DFT results

According to r²SCAN+rVV10, a surface O atom (bonded to 3 La, and to Al of the adsorbate; 0.7 Å below the adsorbate-free surface's top heavy atom) beside the adsorbed product of the step O-H* + AlMe2(OiPr) → O-AlMe(OiPr)* + CH4 on hydroxylated h-La2O3(0001) with 10.0 OH nm⁻² (0.83 nm⁻² coverage) (remark: one of several forms of this termination; the surface is metastable, as it has a lower form; the product may have lower forms) has a min. O-La bond distance of 2.46 Å, a largest bond length d(O–La) of 2.61 Å and an O–Al bond length to the adsorbate of 1.76 Å.